Computed values

Crystal & Space group & Case & Functional & Remark & Result \\
\hline
OZr3 & R-3c & neutral oxygen-site vacancy (VO), at the O-rich extreme & r2SCAN meta-GGA & - & formation energy without structural relaxation 6.17 eV; change in total magnetization 0.0 μB \\
CuFeO3SSr2 & P4/nmm & neutral copper-site vacancy (VCu), at the Cu-rich extreme & r2SCAN meta-GGA & - & formation energy without structural relaxation 0.23 eV \\
3R β-copper thiocyanate & - & neutral copper-site vacancy (VCu), at the Cu-rich extreme & r2SCAN meta-GGA & - & formation energy without structural relaxation 0.58 eV \\
Cd2HgSe3 & Cc & neutral selenium-site vacancy (VSe), lattice site 4a (0.37 0.42 0.12), μ_Se at the Se-rich limit & r2SCAN+rVV10 & - & formation energy without structural relaxation 2.51 eV; change in total magnetization 0.0 μB \\
Ga9Mn2Sc3 & Immm & neutral manganese-site vacancy (VMn), at the Mn-rich extreme & r2SCAN meta-GGA & - & formation energy without structural relaxation 1.01 eV; change in total magnetization 3.7 μB \\
O6RhSr3Y & R-3c & neutral yttrium-site vacancy (VY), at the Y-rich extreme & r2SCAN meta-GGA & - & formation energy without structural relaxation 11.36 eV; change in total magnetization 3 μB \\
Ba20Ga5Ir7O44 & Pm & neutral barium-site vacancy (VBa), lattice site 1a (0.07 0 0.73), μ_Ba at the Ba-rich limit & r2SCAN meta-GGA & - & formation energy without structural relaxation 7.82 eV; change in total magnetization 0.0 μB \\
chalcopyrite AGSe & - & neutral gallium-site vacancy (VGa), at the Ga-rich extreme & r2SCAN meta-GGA & - & formation energy without structural relaxation 4.39 eV \\
AsCa2PZn & Cmc21 & neutral arsenic-site vacancy (VAs), at the As-rich extreme & r2SCAN meta-GGA & - & formation energy without structural relaxation 3.74 eV; change in total magnetization 1 μB \\
HfZrAu2 & P4mm & neutral Zr vacancy, Zr-rich & r2SCAN meta-GGA & ends as Au on Zr's site beside a vacancy of Au & formation energy without structural relaxation 3.98 eV; change in total magnetization 0.0 μB \\
AlCu2La2 & C2/c & neutral copper-site vacancy (VCu), at the Cu-rich extreme & r2SCAN meta-GGA & - & formation energy without structural relaxation 0.76 eV; change in total magnetization 0.0 μB \\
Ag2O9Ti4 & C2/m & neutral silver-site vacancy (VAg), Ag-rich chemical potentials, position 4i, (x, y, z) = (0.02, 0, 0.38) & r2SCAN meta-GGA & - & formation energy without structural relaxation 0.90 eV; change in total magnetization 1 μB \\
pyrite-type GeN2 & - & neutral nitrogen-site vacancy (VN), at the N-rich extreme & r2SCAN meta-GGA & - & formation energy without structural relaxation 2.55 eV; change in total magnetization 1 μB \\
Ca3In2As4 & Pnnm & neutral Ca vacancy, site 4g at 0.28 0.2 0, Ca-rich & r2SCAN+rVV10 & - & formation energy without structural relaxation 4.38 eV; change in total magnetization 0.0 μB \\
Ba5O9Pt2 & P321 & neutral oxygen-site vacancy (VO), Wyckoff position 6g (0.18, 0.49, 0.47), O-rich limit & r2SCAN meta-GGA & - & formation energy without structural relaxation 3.74 eV; change in total magnetization 0.0 μB \\
Ga2Pd5Sr & Immm & neutral gallium-site vacancy (VGa), at the Ga-rich extreme & r2SCAN meta-GGA & - & formation energy without structural relaxation 2.49 eV; change in total magnetization 0.0 μB \\
Ba2IrO5 & Pnma & neutral iridium-site vacancy (VIr), at the Ir-rich extreme & r2SCAN meta-GGA & - & formation energy without structural relaxation 10.68 eV; change in total magnetization 1 μB \\
BaIn2As2 & P2/m & neutral Ba vacancy, site 1g at 0.5 0 0.5, Ba-rich & r2SCAN+rVV10 & - & formation energy without structural relaxation 4.12 eV; change in total magnetization 0.0 μB \\
Ag2S3Te & Cc & neutral sulfur-site vacancy (VS), lattice site 4a (0.26 0.46 0.68), μ_S at the S-rich limit & r2SCAN meta-GGA & - & formation energy without structural relaxation 1.37 eV; change in total magnetization 0.0 μB \\
Ba3Ti3O6(BO3)2 & P-62m & neutral B vacancy, B-rich & r2SCAN meta-GGA & - & formation energy without structural relaxation 10.81 eV; change in total magnetization 1 μB \\
B3Eu4LiN6 & Im-3m & neutral nitrogen-site vacancy (VN), at the N-rich extreme & r2SCAN meta-GGA & - & formation energy without structural relaxation 3.78 eV; change in total magnetization 1 μB \\
Pd21Ge8 & I41/a & neutral Ge vacancy, site 16f at 0.1 0.05 0.68, Ge-rich & r2SCAN meta-GGA & - & formation energy without structural relaxation 2.65 eV; change in total magnetization 0.0 μB \\
cubic zinc peroxide & - & neutral zinc-site vacancy (VZn), at the Zn-rich extreme & r2SCAN meta-GGA & - & formation energy without structural relaxation 5.21 eV; change in total magnetization 0.0 μB \\
BaNb8O14 & Pbam & neutral niobium-site vacancy (VNb), Nb-rich chemical potentials, position 8i, (x, y, z) = (0.12, 0.58, 0.23) & r2SCAN meta-GGA & - & formation energy without structural relaxation 6.45 eV \\
3R-molybdenum diselenide & - & neutral molybdenum-site vacancy (VMo), at the Mo-rich extreme & r2SCAN+rVV10 & - & formation energy without structural relaxation 6.19 eV; change in total magnetization 0.0 μB \\
B2La5N6 & C2/m & neutral nitrogen-site vacancy (VN), N-rich chemical potentials, position 4i, (x, y, z) = (0.34, 0, 0.92) & r2SCAN meta-GGA & - & formation energy without structural relaxation 3.51 eV \\
Y6WO12 & R-3 & neutral Y vacancy, Y-rich & r2SCAN meta-GGA & - & formation energy without structural relaxation 15.51 eV; change in total magnetization 1 μB \\
Cu2V2O7 (copper(II) pyrovanadate) & Fdd2 & neutral vanadium-site vacancy (v_V), at the V-rich extreme & r2SCAN meta-GGA & - & formation energy without structural relaxation 15.41 eV; change in total magnetization 1 μB \\
As2STe2 & R-3m & neutral arsenic-site vacancy (VAs), at the As-rich extreme & r2SCAN+rVV10 & - & formation energy without structural relaxation 2.07 eV \\
Ba3GeO5 & I4/mcm & neutral oxygen-site vacancy (VO), Wyckoff position 16l (0.13, 0.63, 0.34), in the O-rich limit & r2SCAN meta-GGA & - & formation energy without structural relaxation 4.79 eV; change in total magnetization 0.0 μB \\
As7BiGa8 & F-43m & neutral gallium-site vacancy (VGa), 16e site (0.13, 0.13, 0.13), under Ga-rich conditions & r2SCAN meta-GGA & - & formation energy without structural relaxation 3.00 eV \\
InIrLa & P-62m & neutral iridium-site vacancy (VIr), 2d site at (1/3, 2/3, 0.5), Ir-rich limit & r2SCAN meta-GGA & - & formation energy without structural relaxation 1.24 eV; change in total magnetization 0.0 μB \\